With N12, we obtain for In4AlP4Sb (space group Imm2, #44) an electron band mass of 0.06 m₀.